{"formula": "gas-phase dissociative electron attachment e⁻ + RhCp(CO) → Rh(CO)⁻ + Cp", "xc": "r2SCAN-D4//ωB97X-D3(BJ)", "remark": "not checked against measurements; a ground state's spin is unsure", "thermodynamic energy threshold E_thr at 0 K [eV]": 1.62}